cubic Fe3ORh [No. 221] by DFT-r2SCAN => field gradient Vzz (Fe) -0.28 ×10²¹ V/m², field gradient's asymmetry (Fe) 0.00, field gradient Vzz (Rh) 0.00 ×10²¹ V/m², field gradient Vzz (O) 0.00 ×10²¹ V/m²
tetragonal SbTeY [No. 139] by r2SCAN+rVV10 => field gradient Vzz (Y) 0.80 ×10²¹ V/m², field gradient's asymmetry (Y) 0.00, field gradient Vzz (Sb) -41.2 ×10²¹ V/m², field gradient's asymmetry (Sb) 0.15, quadrupole coupling size (Sb) 540 MHz, highest NQR line (Sb) 161 MHz